{"formula": "CHF", "sg": "Amm2, #38", "xc": "r2SCAN+D4", "computed energy gap [eV]": 6.66}
{"formula": "P1 Pd3 Pt5", "sg": "Cmcm, #63", "xc": "DFT (PBEsol)", "computed energy gap [eV]": 0.00}